Calculated properties

A Ga atom (bonded to 5 O; 3.85 Å from the defect) at interstitial H (charge +1; as a hydroxyl; nearest metals Ga at 2.3 Å, Ga at 2.4 Å, Ga at 2.7 Å, Ga at 2.9 Å and Ga at 3.1 Å) in Ga-Zn-O in the amorphous phase (Ga:Zn at. ratio 5:1) was studied in LAK on r²SCAN geometries (remark: such values missed their lab check; a learned potential made the glass), where its C_Q (e²qQ/h) of ⁷¹Ga equals 20.6 MHz.

A Ga atom (bonded to 4 O; 2.62 Å from the defect) at interstitial H (charge -1; as a hydroxyl; nearest metals Zn at 2.4 Å, Zn at 2.5 Å, Ga at 2.6 Å, Ga at 2.7 Å and Zn at 2.7 Å) in Ga-Zn-O in the amorphous phase (Ga:Zn at. ratio 1:1) was studied in LAK on r²SCAN geometries (remark: such values missed their lab check; a learned potential made the glass; metals trap two of the electrons; includes a lasting rearrangement of the glass; the sign means little, as η is near 1), where its C_Q (e²qQ/h) of ⁷¹Ga equals -6.3 MHz.